Formula	Space group	System	Theory	Remark	Result
K2AgCoH6	P-3m1	-	optB88-vdW	-	conduction-band effective mass 0.77 m_0
K2MnSe2	Ibam	neutral K interstitial, 30-atom cell	DFT (LDA)	not the ground state	net spin magnetic moment per cell 29 μ_B; largest atomic spin magnetic moment 4.347 μ_B